ωB97M-V//ωB97X-D3(BJ) run on gas-phase ion-pair formation e⁻ + CrO2Et2 → Cr(O)Et2⁺ (rearranged) + O⁻ + e⁻ (remark: not checked against measurements; unsure, as CCSD(T) disagrees; the double hybrid and the other functionals disagree) finished: 0 K thermochemical limit for the reaction = 10.66 eV
PBEsol on HSE06 geometries run on 4H-CSi, C(Si)-Mg(Si) associate, 4H polytype, charge 0, spin 1, on the hexagonal site of Si and the quasi-cubic site of Si, about C1 symmetry, nucleus: C with 3 Si at 1.85 Å and 1 Mg at 2.17 Å, 3.15 Å from the atom with the most spin (remark: the ground state is unsure) finished: isotropic HFCC for ¹³C = 11.5 MHz, b(¹³C) (where A∥ = a + 2b) = 15.1 MHz, Voronoi atomic spin population ρ = 0.325 electrons
r2SCAN+rVV10 with HSE06 band edges run on Al2SbAs (space group P-4m2), interstitial Co, an ordered alloy, in the growth that favours it most, with chemical potentials relative to the elements of -0.6 eV for Co (remark: a lower state may be missing; not checked against measurements) finished: E_f(q = +1, E_F = E_VBM) = 1.15 eV, E_f(q = -1, E_F = E_VBM) = 4.24 eV, formation energy (E_F = E_g/2) = 1.81 eV
HISS run on interstitial H near the interfaces of the ZrO2/SiO2/Si(001) structure, 1.0 Å into the amorphous ZrO2 from interface 3, the second interface of SiO2 with ZrO2, bonded to 1 O at charge +1, bonded to 2 Zr at charge -1, Fermi level at the VBM of Si, against H2 molecules (remark: one site in one model; not converged with the cell's size; its depth differs with its charge; not checked against measurements) finished: defect formation energy E_f for q = -1 = 1.01 eV
LAK on r2SCAN geometries run on amorphous indium gallium oxide with an atomic In:Ga ratio of 1:2, O atom (bonded to 3 Ga at 1.85 to 1.94 Å), quenched structure 3, no defects (remark: such values missed their lab check; a learned potential made the glass) finished: nuclear quadrupole coupling constant C_Q of ¹⁷O = 6.29 MHz
G0W0@ωB97X-D3(BJ)//ωB97X-D3(BJ) run on gaseous NiF(dmamp), name: (1-dimethylamino-2-methyl-2-propoxo)fluoronickel (remark: not checked against measurements) finished: binding energy of the occupied level numbered 31 from the HOMO, degenerate sets counted once = 15.3 eV, binding energy of the occupied level numbered 32 from the HOMO, degenerate sets counted once = 15.4 eV, binding energy of the occupied level numbered 33 from the HOMO, degenerate sets counted once = 15.5 eV, binding energy of the occupied level numbered 34 from the HOMO, degenerate sets counted once = 15.5 eV, binding energy of the occupied level numbered 35 from the HOMO, degenerate sets counted once = 16.8 eV, binding energy of the occupied level numbered 36 from the HOMO, degenerate sets counted once = 16.9 eV
rev-vdW-DF2 run on the reaction Mo(PhMe)2* + O* → Mo(PhMe)* + cyclo[C(CH3)(O)CHCHCHCHCH]* on Mo(110) precovered with 9.1 O per nm², 1.75 nm² cell (remark: this method missed its lab check on clean surfaces' barriers; includes a transfer of charge that depends on the cell, and is probably overstated; the path may rise further; only an estimate, as no saddle converged) finished: activation energy relative to the separately adsorbed reactants = 2.35 eV
PBE0-D3(BJ)//ωB97X-D3(BJ) run on gas-phase ion-pair formation e⁻ + CrO2(OH)(OtBu) → CrO(OH)(OtBu)⁺ + O⁻ + e⁻ (remark: not checked against measurements; the double hybrid and the other functionals disagree) finished: 0 K thermochemical limit for the reaction = 11.24 eV
PBE0-D3(BJ)//ωB97X-D3(BJ) run on gas-phase ion-pair formation e⁻ + Ti(NMe2)3(OSiH3) → Ti(NMe2)2(OSiH3)⁻ + NMe2⁺ (rearranged) + e⁻ (remark: not checked against measurements; a ground state's spin is unsure) finished: 0 K thermochemical limit for the reaction = 8.84 eV
ωB97X-D3(BJ) run on gas-phase proton-transfer reaction Sn(CH3)4 + HCl → Sn(CH3)3Cl + CH4 finished: interatomic distance R(Sn-Cl) of the newly created bond in the first product = 2.35 Å, Mayer bond index for the Sn-Cl bond formed in the first product = 0.91, Hirshfeld charge of Sn in the first product = 0.54 e, length of the new hydrogen–carbon bond in the second reaction product = 1.10 Å, second-product Mayer bond order for the newly created H–C bond = 1.00
RPBE run on diffusion of the N vacancy along the Σ17 (410)[001] symmetric tilt grain boundary in rock-salt TiN (remark: not checked against measurements) finished: defect segregation energy with respect to bulk TiN (negative = bound) = 0.26 eV
PBEsol on rescaled r2SCAN geometries run on tetragonal O2Ru (space group P42/mnm, no. 136), F at a vacancy trap on the Ru sublattice, V_Ru-trapped F, 2 Ru/2 O coordination, host O relaxed away from lattice sites, V_Ru formation counted, F delivered by HF with H2 evolved, pure Ru reference (remark: not checked against measurements; run without spin, though r2SCAN would give the crystal moments) finished: solution energy E_sol excluding zero-point energy = 5.72 eV, ZPE-corrected solution energy (ZPE from r2SCAN) = 5.67 eV
r2SCAN with half a core hole run on amorphous indium zinc oxide with an atomic In:Zn ratio of 1:3, O atom (neighbours Zn at 1.95 Å (which has 4 O), Zn at 1.96 Å (4 O), In at 2.10 Å (5 O), Zn at 2.14 Å (4 O)), quenched structure 6, no defects, broadening of 1 eV, energy axis shifted so the ZnO peak matches experiment (remark: not checked against measurements; a learned potential made the glass) finished: O K-edge absorption intensity at the top of peak 1 of 2 (as a cross section) = 1.03 Mb, cross section at the 2nd of 2 maxima in the O K-edge NEXAFS = 0.83 Mb
transition-state theory with Eckart tunneling on PBE0-D3(BJ)//ωB97X-D3(BJ) run on gas-phase proton-transfer reaction MoO2(CH3O)Cl + CH3OH → MoO2(CH3O)2 + HCl (remark: the same calculation in ωB97M-V missed its lab check on rates) finished: log10 rate constant (cm3 molecule-1 s-1, 100 °C, high-P limit) = -18.1, log10 rate constant (cm3 molecule-1 s-1, 200 °C, high-P limit) = -17.4, log10 rate constant (cm3 molecule-1 s-1, 300 °C, high-P limit) = -16.9, log10 rate constant (cm3 molecule-1 s-1, 400 °C, high-P limit) = -16.5
RPBE//rev-vdW-DF2 run on SiHF3* dissociation to SiHF2* and F* on Mo/Si-terminated t-MoSi2(110) (remark: not checked against measurements) finished: reaction energy at infinite separation of the adsorbed species = 0.54 eV
HSE06 on r2SCAN geometries run on I-doped CdTe (F-43m, 9.0×10²⁰ cm⁻³, 6.25% of Te sites substituted), periodic impurity array (q = 0), undoped r2SCAN+rVV10 latt. params., w/o SOC (remark: not checked against measurements) finished: E_V(doped) − E_V(undoped) with the host cores aligned = -0.106 eV, remaining spectral weight at the top of the valence band = 95 %, I share of the VB edge = 1.6 %, conduction-band shift ΔE_c relative to the undoped crystal, aligned at the host cores = -0.144 eV, CBM spectral weight = 99 %, I-projected weight of the conduction-band edge = 2.0 %
ωB97M-V/SMD//B3LYP-D4 with no outer waters run on [MoO(C4H4O6)(OH)(H2O)2](aq), distorted octahedral, doublet, ligand bound by 1 alcohol O and 1 carboxyl O, protonated at alcohol O and carboxyl O; ligand, in any protonation state: L-tartrate finished: HOMO energy = -8.945 eV, LUMO energy (may be a diffuse state) = -0.199 eV, continuum-model energy of solvation = -135.8 kJ mol⁻¹, electric dipole moment (μ) = 6.64 D
r2SCAN meta-GGA run on added P atom in a-MoN, relaxation started from the biggest holes in the network, averaged over sites (remark: a learned potential made the glass) finished: Bader charge of P at the saddle point of the lowest-barrier hop = 0.05 e, V_B(P) at the TS of the lowest-E_a hop = 14.7 Å^3, magnetic moment of P at the saddle point of the lowest-barrier hop = 0 Bohr magnetons, d_min(P–X), X = any atom, at the lowest-energy-barrier saddle point = 1.86 Å
r2SCAN meta-GGA run on tetragonal O4SiZr (space group I41/amd, no. 141), F(O)-V(O) associate, ground-state configuration in each charge state (remark: not checked against measurements) finished: lowest principal value of the defect elastic dipole, q = +3, Fermi energy at the valence-band maximum (expansion positive) = 1.8 eV, median eigenvalue of P_ij for q = +3 and E_F = E_v (positive = lattice expansion) = 4.5 eV, largest principal value of the elastic dipole tensor in charge state +3 with the Fermi level at the VBM (positive for lattice expansion) = 14.8 eV
transition-state theory on r2SCAN+rVV10 run on amorphous GeSe, reaction Ge-Ge + HF → Ge-F + H-Ge of one molecule with one Ge-Ge bond, at one 2.55 Å bond picked as typical, with the attacked Ge bonded to 2 Se and 2 Ge, and the leaving Ge to 3 Se and 1 Ge at angles of 105°, 115° and 132° to the bond (remark: not checked against measurements; a learned potential made the glass; no tunnelling or back reaction) finished: common logarithm of the preexponential factor A in s⁻¹ (T = 900 °C, zero-point contribution included) = 13.4
optB88-vdW//rev-vdW-DF2 run on CCHCHC on Ir(111) with 3.9 preadsorbed N atoms per nm², simulation cell of 1.03 nm² in the surface plane (remark: the same calculation in rev-vdW-DF2 missed its lab check on clean surfaces) finished: ΔE_f [CH4(g)/H2(g) reference] = 4.90 eV, adsorption energy relative to that on the clean surface (positive = destabilized) = 0.91 eV
LAK on r2SCAN geometries run on amorphous indium gallium oxide with an atomic In:Ga ratio of 1:1, O atom (bonded to 2 In and 1 Ga at 1.83 to 2.16 Å), quenched structure 8, no defects (remark: such values missed their lab check; a learned potential made the glass) finished: nuclear quadrupole coupling constant C_Q of ¹⁷O = 4.21 MHz
LAK on r2SCAN geometries run on amorphous indium gallium oxide with an atomic In:Ga ratio of 2:1, O atom (bonded to 4 In; 2.91 Å from the defect) at interstitial H (charge -1; as H on metal; nearest metals In at 1.8 Å, In at 2.3 Å, Ga at 2.5 Å, In at 3.2 Å and Ga at 3.5 Å) (remark: such values missed their lab check; a learned potential made the glass; usually not the lowest form at this charge) finished: nuclear quadrupole coupling constant C_Q of ¹⁷O = -1.13 MHz
RPBE//rev-vdW-DF2 run on CpRu(CO)2Et* → CpRu(CO)2(C2H4)* + H* on Ru(10-15) with 8.9 CO per nm² preadsorbed, simulation cell of 1.69 nm² in the surface plane (remark: the reactant is unbound in this method, so this means little) finished: activation energy (E_a) relative to the adsorbed reactant state = 1.39 eV